Calculated properties

r²SCAN run on Ra2ScSbO6 (#225) finished: volumetric mass density = 8.23 g/cm³, energy above the convex hull of competing phases = -94 meV/atom, atomisation energy per atom = 5.51 eV per atom
r2SCAN+rVV10 run on CaBeI4 (#63) finished: volumetric mass density = 4.21 g/cm³, atomisation energy per atom = 3.17 eV per atom